First-principles data

1. Rb₂CsKAg₄S₄ in #12, -1% (100) biaxial strain: DFT (PBEsol) theoretical energy gap 0.30 eV
2. In₂GaAlAs₄ in #6: HISS theoretical energy gap 1.25 eV
3. HfZr₂N in #5, +1% axial strain along [100] at fixed cross-section: HSE06 hybrid DFT density of states within about 0.2 eV of the Fermi energy 0.233 states/eV per atom, energy relative to the unstrained structure 1.431 meV atom⁻¹, uniaxial stress σ (positive in tension) 2.514 GPa
4. Ge5Si2C in P3m1, +0.75% uniaxial strain along [11-20]: r2SCAN meta-GGA (remark: without LO-TO splitting) highest optical phonon frequency at Γ 743 cm-1
5. Ce₄Mn₄SiGe₃ in #107, under an applied pressure of 15 GPa: DFT (PBEsol) atomic volume 16.4 Å³/atom
6. LiRuBi₂O₆ in #146: DFT (PBEsol) (remark: not the ground state; without LO-TO splitting) highest optical phonon frequency at Γ 638 cm-1
7. Ca₃CdO₄ in #65: r2SCAN meta-GGA mass density 4.547 g/cm³, average nearest-neighbor distance 2.373 Å, cell length a 6.716 Å, b lattice parameter 9.538 Å, cell parameter along the c axis 3.383 Å, mean Ca–neighbor distance (6 nearest neighbors) 2.378 Å
8. YScIn₂N₄ in #99, (001) biaxial strain, ε∥ = +2%, ε⊥ = 0: DFT (PBEsol) (remark: without LO-TO splitting) highest optical phonon frequency at Γ 598 cm-1
9. Ga₃AlSb₃As in #6: MACE-MPA-0 (machine-learned potential) (remark: without LO-TO splitting) highest optical phonon frequency at Γ 305 cm-1
10. TiCuZnAl in #47, in the unit cell of TiAuZnAl: DFT (PBEsol) minimum optical phonon frequency ω_min at the Γ point (imaginary modes negative) 104.6 cm-1
11. Zn₂SSe in #115, +1.6% (001) biaxial strain: r2SCAN meta-GGA (remark: without LO-TO splitting) highest optical phonon frequency at Γ 310 cm-1
12. La₂InGa₃Al₄ in #38, uniaxially strained by +0.8% along [001]: r2SCAN meta-GGA (remark: without LO-TO splitting) highest optical phonon frequency at Γ 285 cm-1